DFT (LDA) gives In2 N1 P1 in P3m1 (50% unlike-species pairs, P3m1 ordering) (remark: doubtful: it includes the strain energy of another functional's geometry) an energy per atom referenced to the P3m1-ordered phase with 25% unlike pairs of 17.65 meV per atom.
HISS+SOC predicts that ordered GaP0.5Sb0.5 in P3m1 (12% unlike-species pairs, P3m1 ordering) (remark: doubtful: it includes the strain energy of another functional's geometry) has an energy per atom referenced to the P3m1-ordered phase with 25% unlike pairs of -4.010 meV per atom.